First-principles data

At the HSE06-D3(BJ)//r2SCAN+rVV10 level, the etch step F2(g) → 2 F (near the surface, with no covalent bond to it), with none of the surface's bonds parted, where F isn't free, but shares its unpaired electron with O, 2.0 Å away (the first reaction of F2 near the Si-O back bond of (*O)SiF3; once the site has reacted with 2 HF) on (101) surface of α-cristobalite SiO2 with 4.9 F/nm² (lateral cell area of 1.63 nm²) (remark: not checked against measurements) shows a ΔE_ads before reaction (negative if bound) of -0.03 eV and a ΔE_rxn (separated reactants → product) of 1.06 eV.
At the RPBE//r2SCAN+rVV10 level, the reaction N-H* + AlMe2(OiPr) → N-AlMe(OiPr)* + CH4 (first ligand exchange) on 2×1-reconstructed silicon (100) surface with each dimer capped by one NH2 and one H, every NH2 at the same end along the row (periodic cell with a 1.18 nm² cross section) (remark: not checked against measurements) shows a ΔE_ads of the pre-reaction complex (negative when bound) of -0.34 eV, a reaction energy from separated reactants to separated products of -0.73 eV, a reaction energy at the best site found, after byproduct desorption and relative to the separated reactants of -1.33 eV, a relative energy of the adsorbed product state before desorption (separated reactants = 0) of -0.60 eV and an E_des of the gas-phase product of -0.13 eV.